| formula | space group | system | functional | remark | result |
|---|---|---|---|---|---|
| ordered W0.5Mo0.5 | Cmmm, #65 | - | DFT (PBE) | - | density of states N(E) averaged over approximately EF ± 0.2 eV 0.541 states/eV per atom; mean Fermi speed 7.523 10⁵ m/s |
| ordered Zr0.5Ti0.5Si | P2_1/m, #11 | - | BLYP | - | density of states N(E) averaged over approximately EF ± 0.2 eV 0.296 states/eV per atom |
| Mg2Sc | P6_3/mmc, #194 | (10-10) slab, 8.3 Å thick | DFT (PBEsol) | - | density of states N(E) averaged over approximately EF ± 0.2 eV 1.245 states/eV per atom |
| cobalt | Fm-3m, #225 | (001) slab, 12.1 Å thick | revPBE | - | density of states N(E) averaged over approximately EF ± 0.2 eV 1.091 states/eV per atom; spin polarisation of the electronic states near the Fermi level -74.38 %; maximum local spin moment 1.842 μB |
| AgSe | F-43m, #216 | (110) slab, 6.3 Å thick | r²SCAN+D3(BJ) | - | density of states N(E) averaged over approximately EF ± 0.2 eV 1.391 states/eV per atom |
| NiCuAl2 | P4/mmm, #123 | (110) slab, 4.1 Å thick | DFT (r2SCAN) | - | density of states N(E) averaged over approximately EF ± 0.2 eV 0.340 states/eV per atom |
| ordered In0.5Ga0.5 | Pm-3m, #221 | (110) slab, 12.5 Å thick | DFT (r2SCAN) | doubtful | density of states N(E) averaged over approximately EF ± 0.2 eV 0.489 states/eV per atom |
| ZrNb3C4 | R-3m, #166 | (11-20) slab, 4.8 Å thick | DFT (PBEsol) | - | density of states N(E) averaged over approximately EF ± 0.2 eV 0.596 states/eV per atom |
| TiSnS2Se2 | Pm, #6 | - | PBE+D3(BJ) | - | density of states N(E) averaged over approximately EF ± 0.2 eV 0.261 states/eV per atom |
| CoNiSi4 | R-3m, #166 | - | DFT (PBE) | - | density of states N(E) averaged over approximately EF ± 0.2 eV 0.174 states/eV per atom |
| ZrPtSi2 | Pmn2_1, #31 | (100) slab, 12.3 Å thick | DFT (PBE) | - | density of states N(E) averaged over approximately EF ± 0.2 eV 0.342 states/eV per atom |
| PdIn2 | - | slab cut parallel to the (010) plane, ~7 Å slab cut parallel to {100} of the tetragonal parent structure, with Ga occupying the outermost In sites | DFT (LDA) | doubtful | density of states N(E) averaged over approximately EF ± 0.2 eV 0.375 states/eV per atom |
| Ag2CuSn | Pmmn, #59 | - | DFT (PBEsol) | - | density of states N(E) averaged over approximately EF ± 0.2 eV 0.299 states/eV per atom |
| Sn2CGe | P63mc | - | DFT (PBE) | - | density of states N(E) averaged over approximately EF ± 0.2 eV 0.199 states/eV per atom |
| IrNiGe2 | Pmn2_1, #31 | (100) slab, 3.6 Å thick | DFT (LDA) | - | density of states N(E) averaged over approximately EF ± 0.2 eV 0.739 states/eV per atom |
| TiWC | P3m1, #156 | - | DFT (PBE) | - | density of states N(E) averaged over approximately EF ± 0.2 eV 0.327 states/eV per atom; mean Fermi speed 2.187 10⁵ m/s; Voigt–Reuss–Hill shear modulus 123.9 GPa; VRH-averaged elastic modulus E 317.7 GPa; elastic tensor component C11 450.2 GPa; elastic tensor component C12 160.5 GPa |
| MoPt | - | slab cut parallel to the (001) plane, ~10 Å thick ({10-10} of the parent hexagonal lattice), outermost Pt replaced by Ag | optB86b-vdW | - | density of states N(E) averaged over approximately EF ± 0.2 eV 1.045 states/eV per atom |
| PtNiSi2 | Pmc2_1, #26 | (010) slab, 17.6 Å thick | DFT (PBE) | - | density of states N(E) averaged over approximately EF ± 0.2 eV 0.443 states/eV per atom |
| Heusler MnRh2Sn | - | - | DFT (r2SCAN) | - | density of states N(E) averaged over approximately EF ± 0.2 eV 0.297 states/eV per atom; mean Fermi speed 6.180 10⁵ m/s; spin polarisation of the electronic states near the Fermi level 57.04 %; maximum local spin moment 3.992 μB |
| NbW | Cmmm, #65 | (010) slab, 11.3 Å thick | DFT (PBEsol) | - | density of states N(E) averaged over approximately EF ± 0.2 eV 0.786 states/eV per atom |
| rock-salt InN | Fm-3m | (001) surface, 18.6 Å film | optB88-vdW | - | density of states N(E) averaged over approximately EF ± 0.2 eV 0.271 states/eV per atom |
| NiAg3 | Pm-3m, #221 | - | DFT (PBEsol) | doubtful | density of states N(E) averaged over approximately EF ± 0.2 eV 0.563 states/eV per atom |
| Sn2SiGe3 | Imm2, #44 | - | DFT (r2SCAN) | doubtful | density of states N(E) averaged over approximately EF ± 0.2 eV 0.022 states/eV per atom |
| HfNi | - | slab cut parallel to the (001) plane, approximately 8 Å thick | PBEsol+SOC | - | density of states N(E) averaged over approximately EF ± 0.2 eV 0.847 states/eV per atom |